Calculated properties

PBEsol gives CaMgPd2O6 (Amm2) a calculated band gap E_g of 0.87 eV.

HSE06 predicts that SrTaN₂ (R3̄m) has a DOS near E_F (about ±0.2 eV) of 0.278 states/eV per atom and an average band velocity magnitude at E_F of 6.811 10⁵ m/s.

HSE06 predicts that BaNiSn3 (I4mm) has an E_form of -0.51 eV atom⁻¹.

mBEEF predicts that Fr₅HBr₄ (I4/m) has a calculated direct band gap of 3.343 eV.

PBEsol predicts that Sr₄MnPdO₆ (C2/m) has a cell volume per atom of 14.5 Å³/atom.

r2SCAN gives TaVPt₆ (Cmmm) (ε_biax = +2.4% in the (001) plane, all other strains zero) a DOS near E_F (about ±0.2 eV) of 0.594 states/eV per atom, a spin polarisation in the vicinity of the Fermi level of 31.03 %, a largest atomic spin magnetic moment of 1.661 μB, a total energy per atom referenced to zero strain of 32.07 meV/atom and a mean in-plane stress σ_∥ (positive = tensile) of 13.13 GPa.

HSE06 predicts that AgZn₂AlTe₄ (I4̄2m) (remark: without LO-TO splitting) has a maximum zone-center phonon frequency (no LO-TO splitting) of 314 cm^-1.

r2SCAN predicts that Mg₃Cu₃S₄Te₂ (P3m1) (external pressure of 4 GPa) has a relative volume change of -5.980 %.